Compound	Symmetry	Case	Theory	Remark	Surface energy σ [J/m²]
(11-20) In2Ga3PAs4 surface	R3m	8.2 Å thick	PBEsol	-	0.61
(110) CoPd2Ni surface	Pmm2	4.3 Å thick	EAM (force field)	-	1.61
TiBrCl	P4/nmm	(100) surface, 4.6 Å film	PBEsol	doubtful: it includes the strain energy of another functional's geometry	0.26
(001) trititanium pentoxide surface	Cmcm	9.9 Å thick	PET-OMat-S (machine-learned potential)	-	0.96
HfTi3N2	Amm2	(010) surface, 7.0 Å film	PBE	doubtful: it includes the strain energy of another functional's geometry	2.18
(10-10) wurtzite magnesium telluride surface	-	12.0 Å thick	PET-MAD-S 1.6 (machine-learned potential)	-	0.34
(001) MnP-type tungsten phosphide surface	Pnma	6.2 Å thick	vdW-DF-cx	doubtful: it includes the strain energy of another functional's geometry	2.69
(100) W2MoGe2Si4 surface	Fmm2	9.2 Å thick	PET-OMAD-S (machine-learned potential)	-	1.98